Calculated properties

At the MACE-MPA-0 (machine-learned potential) level, Co4Zn (I4/m) shows a lowest optical phonon at the zone centre (negative if imaginary) of 141.6 cm⁻¹.
According to HSE06 hybrid DFT, monoclinic Sr4NbSb3O14 (Cm, no. 8) has a calculated band gap of 2.41 eV.
According to r2SCAN meta-GGA, the (101) tetragonal copper gallium telluride CuGa2Te4 surface (I-42m, no. 121) (5.2 Å thick film) has a work function of 5.44 eV.
According to DFT-LDA, a Pd_Pt center (site 3 of 3) in tetragonal Co3Pt5 intermetallic (P4/mmm, no. 123) (x_Pd = 20%) has a density of states within about 0.4 eV of the Fermi level of 1.186 states/eV per atom, a spin polarisation near the Fermi level of -48.59 %, a net spin moment of the cell of 7.448 μB and a largest spin moment on one atom of 1.952 μB.
According to DFT (PBEsol), rhombohedral FrICl2 (R-3m, no. 166) has an energy of formation of -1.23 eV per atom.
According to HSE06 hybrid DFT, a B_N center (next to 6 W) in trigonal V2W3C2N3 (P3m1, no. 156) (1 in every 12 substituted) has a substitution energy of -0.04 eV.
At the DFT (PBEsol) level, an Os_Fe center (next to 1 Fe, 7 Ru and 6 V) in rhombohedral V2Ru3Fe3 intermetallic (R3m, no. 160) (1 in every 12 substituted) shows a lattice constant a of 4.139 Å, a lattice constant c of 20.36 Å, a mean distance from the doped site to its 14 nearest neighbours of 2.763 Å and a change in volume per atom of 0.500 %.
At the r2SCAN meta-GGA level, the (110) FeB-type TiSi surface (Pnma, no. 62) (4.7 Å thick film) shows a surface energy of 1.87 J/m².
At the optPBE-vdW level, TiAl3-type Pd3In (I4/mmm) shows a density of states within about 0.4 eV of the Fermi level of 0.550 states/eV per atom.
At the HSE06 hybrid DFT level, a Pt_Si center in akimotoite (MgSiO3) (R-3, no. 148) (1 in every 8 substituted) shows a lattice constant a of 4.786 Å, a lattice constant c of 13.60 Å, a mean distance from the doped site to its 6 nearest neighbours of 1.975 Å and a change in volume per atom of 2.910 %.
According to r²SCAN+rVV10, monoclinic Ti2Mo2Se7Te (Pm, no. 6) has a volume of 21.8 Å³ per atom.
In the lab, FeSn2 (tetragonal, I4/mcm) shows an ordered moment of 1.6 μB (for Fe, neutron diffraction). According to DFT (PBEsol), orthorhombic FeSn2 intermetallic (Fmmm, no. 69) has a density of states within about 0.4 eV of the Fermi level of 0.531 states/eV per atom and a largest spin moment on one atom of 1.668 μB.